Simulation summary

YCo3B2 in P6/mmm (double counting: fixed, kelvin: 600) was studied in r²SCAN+DMFT at 600 K with a fixed double counting, where its spectral weight on magnetic ions normalised to the total at the poorer edge of the DMFT energy gap, assigned 0 if there is no gap or a broad band sets it equals 0.00 %. Within r2SCAN, the (001) Lu3Y4Pd4 surface in I4/mmm, tetragonal is found to have a surface energy σ of 0.99 J/m^2.